Calculations on a Ga atom (bonded to 4 O at 1.79 to 1.89 Å) in amorphous In-Ga oxide (In:Ga = 1:5) (defect-free, quenched sample 2) with r²SCAN (remark: such values missed their lab check; a learned potential made the glass) yield a nuclear quadrupole coupling constant C_Q of ⁷¹Ga of -21.5 MHz and a η (EFG) of 0.78. Calculations on As migration by the vacancy mechanism in diamond cubic Si (Fd-3m) (path: the lowest for long-range travel, on Si's site, paired with a vacancy of Si, charge 0) with r²SCAN (remark: a rival form or path lies close; this method missed its lab check) yield a migration barrier at a hydrostatic volumetric strain of -1.5% of 1.053 eV, a migration barrier at a hydrostatic volumetric strain of +1.5% of 1.240 eV, a minimum hopping barrier among orientations at ε_biaxial = -2% in the (001) plane of 1.130 eV, a minimum hopping barrier among orientations at ε_biaxial = +2% in the (001) plane of 1.351 eV, a migration energy at -1% strain under uniaxial stress along [110], most favorable orientation of 1.181 eV and a migration energy at +1% strain under uniaxial stress along [110], most favorable orientation of 1.135 eV. With r²SCAN+rVV10, we obtain for the reaction (O)2Hf(NEtMe)2* + H2O → (O)2Hf(NEtMe)(OH)* + HNEtMe (co-reactant's ligand exchange; following O-H* + Hf(NEtMe)4 → O-Hf(NEtMe)3* + HNEtMe and then O-H* + O-Hf(NEtMe)3* → (O)2Hf(NEtMe)2* + HNEtMe; the grafted Hf is bonded to two O of the surface) on amorphous SiO2 with 4.1 OH per nm² (1.45 nm² cell) (remark: one patch of a glass that a learned potential made; the reference surface relaxed to a lower form) a Bader charge on the reacting Hf atom in the transition state of 2.58 e, a Bader charge on the reacting N atom in the transition state of -1.25 e, a Bader charge on the reacting O atom in the transition state of -1.28 e and a Bader charge on the reacting H atom in the transition state of 0.58 e. With r²SCAN+rVV10, we obtain for one N2 molecule in Si2N2O (amorphous) (at one cell's bottleneck, in a ring of 5 Si, 4 N and 1 O atoms, centred 1.87 Å from the nearest atom of the undisturbed glass, closest contact N to O 2.18 Å, at the transition state) (remark: a learned potential made the glass; for the intact gas, which may also react with the glass) a net charge of the molecule from Bader analysis of -0.21 e, a molecular bond length of 1.127 angstrom, a largest single-atom displacement of the glass network of 0.51 angstrom and a glass strain energy of 1.50 eV. Calculations on substitutional F at a site 4.6 Å below the W(100) surface (optimized geometry has F off its nominal site) with r²SCAN+rVV10 on rescaled rev-vdW-DF2 geometries (remark: the same calculation in rev-vdW-DF2 missed its lab check on pure metals) yield a substitution energy of F for W (F referenced to gas-phase HF minus ½ H2, W to solid W) of 5.20 eV. With r²SCAN, we obtain for Be on Ga's site at the As core of the 30° Shockley partial in GaAs (F-43m) (Burgers vector 1/6⟨112⟩, line along ⟨110⟩, glide plane (111), core structure: glide set, with its core atoms paired along the line, one defect per 16.0 Å of line) a shortest bond length of Be at the dislocation core in the -1 charge state of 2.24 angstrom, a Löwdin atomic charge of Be at the dislocation core (defect charge state -1) of 1.37 e, a distance of the lowest-energy site from the dislocation core centre, charge state -1 of 2.0 angstrom and a Voronoi excess volume, before segregation, of its most favourable core site at charge -1 of -0.6 %. With optB88-vdW//rev-vdW-DF2, we obtain for HF* → F* + H* on F-precovered Rh(111) (13.9 F atoms/nm²) (cell cross-section 1.01 nm^2) (remark: the same calculation in rev-vdW-DF2 missed its lab check on clean surfaces' barriers; an adsorbed atom has sunk below the surface; the products may have a lower form, or attract; the top lies below the separated reactants or products) a reverse barrier height, E_b,rev, from products at infinite separation on the surface of -0.11 eV. With r²SCAN, we obtain for a pair made of zinc-site magnesium and a native oxygen interstitial in indium gallium zinc oxide (InGaZnO4) (P2/m) (Ga and Zn ordered in rows, charge +2, C1 symmetry, local vibrational mode: the only one) (remark: its lab check passed, but had no case like this) a ν_harm(¹⁸O) − ν_harm(¹⁶O) for isotopic substitution of the defect O of -28.1 cm^-1 and a Δω_harm (¹⁶O → ¹⁸O, one O at 1.45 Å from the defect O) of -13.6 cm^-1. With HSE06 ΔSCF, we obtain for a Si atom (bonded to 1 O at 1.64 Å and 3 Si at 2.31 to 2.36 Å; bonded to the added O; 2.1 Å into the Si from the interface) at interstitial O (charge 0; 0.9 Å into the Si from the interface) in a stack of Si4O5N2 on (001) silicon (remark: atoms' shifts narrowly missed their lab check; one small model of the interface; the frozen core made Si's shifts 12% too large in test molecules) a ΔBE(Si 2p) vs. the interior mean of defect-free Si of 0.83 eV. Calculations on the electron-induced loss of a singly charged fluorine cation from gas-phase AsFBr2 leaving neutral AsBr2 and 2 free electrons with CCSD(T)//ωB97X-D3(BJ) (remark: not checked against measurements) yield a thermodynamic energy threshold E_thr at 0 K of 21.77 eV. Calculations on interstitial H in cubic BAs (F-43m) (neutral, 1 unpaired electron) with PBEsol (remark: from a small supercell, whose images affect the defect strongly; rough, as an atom is too loosely held to be harmonic) yield a H self-force constant along the softest principal axis of 1.2 eV/Å², an intermediate principal on-site spring constant k_mid of hydrogen of 1.2 eV/Å² and an on-site IFC of H (stiffest axis) of 19.1 eV/Å². With r²SCAN, we obtain for the exchange of a solute Ir atom with a neighboring Ru vacancy in ruthenium metal (Ru) (P63/mmc) (hop length 2.7 Å, hop vector (1, 1, 0) in units of the lattice vectors a, b, c) (remark: not checked against measurements) a forward hop barrier of 2.57 eV. With r²SCAN+rVV10, we obtain for a shorted capacitor of polar (Pca21) Hf0.5Zr0.5O2 (111) between Ru(0001) electrodes (6 cation planes thick, ordered alloy, hcp Ru strained to fit the film, abrupt single-domain model, polarization counted from cubic fluorite, polarized from bottom to top, with one added H atom just above cation plane 4 from the bottom (by its place in the cubic fluorite), one per 45 Å², neutral cell, planes counted from the interface that the polarization points away from) (remark: not checked against measurements) a PDOS of cation plane 1 at the Fermi level of 0.092 per eV per cation, a PDOS of cation plane 2 at the Fermi level of 0.0056 per eV per cation, a PDOS of cation plane 3 at the Fermi level of 0.00031 per eV per cation, a PDOS of cation plane 4 at the Fermi level of 0.00034 per eV per cation, a PDOS of cation plane 5 at the Fermi level of 0.0077 per eV per cation and a PDOS of cation plane 6 at the Fermi level of 0.14 per eV per cation. With PBEsol on r²SCAN+rVV10 geometries, we obtain for wz-AlN with V_N at the 180° DW on (21-30) (IDB*, 1 kink/2½ cells, kinks shift with the DW step, ε_biaxial = +4% ⊥ polar axis, q = +1, 1 defect/83 Å² of DW) (remark: not checked against measurements; uncorrected for its images' field, which can attract the wall) a defect binding energy at the domain wall, where positive values favour binding of 0.143 eV and an absolute energy difference between the two domains of 0.000 eV. With r²SCAN, we obtain for a freestanding [100]-oriented nanowire, 0.99 nm in diameter, of niobium monophosphide (NbP) (I41md) (16-atom Nb8P8 repeat unit) (remark: not checked against measurements; magnetic here, unlike the bulk, perhaps spuriously) a formation energy per atom relative to the parent bulk crystal at 0 K of 0.918 eV per atom and a (E − E_bulk)/A at 0 K (A the nominal surface area) of 2.26 J m⁻². With scalar-relativistic CCSD(T), we obtain for an isolated Sr⁰–Pb⁰ atom pair (lowest electronic state found, classical scattering, repulsive part of the potential, vs. center-of-mass energy) (remark: not checked against measurements) a momentum transfer cross-section σ_mt at a collision energy of 100 eV of 5.83 Å², a momentum transfer cross-section σ_mt at a collision energy of 300 eV of 3.63 Å², a momentum transfer cross-section σ_mt at a collision energy of 1000 eV of 2.05 Å² and a momentum transfer cross-section σ_mt at a collision energy of 3000 eV of 1.12 Å².